DFT results

ZrNbCu2Si4 (P4mm), Sc substituting for Zr, 1 in 4
functional: r2SCAN
cell parameter a: 3.623 Å
c lattice constant: 8.959 Å
average of the 12 shortest interatomic distances from the doping site: 2.853 Å
change in cell volume per atom: 0.028 %

CuInNi₄ (F-43m), substitutional Ag on the Ni site (Ag_Ni), substitution level 1/16
functional: r2SCAN
remark: not the ground state; doubtful
cell parameter a: 6.729 Å
average of the 6 shortest interatomic distances from the doping site: 2.483 Å
change in cell volume per atom: 2.968 %

AgHfMgTi (Cmm2)
functional: PBEsol
cell parameter a: 4.315 Å
cell length b: 4.331 Å
c lattice constant: 8.069 Å
volumetric mass density: 7.895 g/cm³
mean nearest-neighbor separation: 2.866 Å
average distance d_avg from Mg to the 12 nearest atoms: 2.998 Å

Ga4NP3 (Cm), Si substituting for P (site 6 of 6), 1 in 12
functional: r2SCAN
cell parameter a: 12.28 Å
cell length b: 3.666 Å
c lattice constant: 12.83 Å
average of the 4 shortest interatomic distances from the doping site: 2.372 Å
change in cell volume per atom: 0.439 %

MoSe₈Ti₂W (Imm2)
functional: r²SCAN+D3(BJ)
cell parameter a: 3.382 Å
cell length b: 25.71 Å
c lattice constant: 5.859 Å

Bi₂CuPd₉ (P4/mmm)
functional: r2SCAN
cell parameter a: 4.036 Å
c lattice constant: 11.93 Å

Pb₄SSe₃ (Pmm2)
functional: r²SCAN+rVV10
cell parameter a: 4.302 Å
cell length b: 8.606 Å
c lattice constant: 6.120 Å

Ca4PdO6 (R-3c), La substituting for Ca (6-fold site), 1 in 16
functional: r2SCAN
cell parameter a: 9.322 Å
c lattice constant: 11.29 Å
average of the 6 shortest interatomic distances from the doping site: 2.392 Å
change in cell volume per atom: 1.872 %

perovskite O₃RbU, substitutional Tl on the Rb site (Tl_Rb), substitution level 1/7
functional: PBEsol
cell parameter a: 4.309 Å
average of the 12 shortest interatomic distances from the doping site: 3.066 Å
change in cell volume per atom: -0.086 %

Sr₄Te₅Y (I4/m)
functional: r2SCAN
cell parameter a: 10.39 Å
c lattice constant: 6.578 Å

Co₂FeNRh (P2/m)
functional: r2SCAN
cell parameter a: 3.744 Å
cell length b: 3.741 Å
c lattice constant: 3.879 Å

Al₅GaN₃P₃ (P3m1), substitutional Si on the Ga site (Si_Ga), substitution level 1/4
functional: r2SCAN
cell parameter a: 3.468 Å
c lattice constant: 17.18 Å
average of the 4 shortest interatomic distances from the doping site: 2.208 Å
change in cell volume per atom: -0.387 %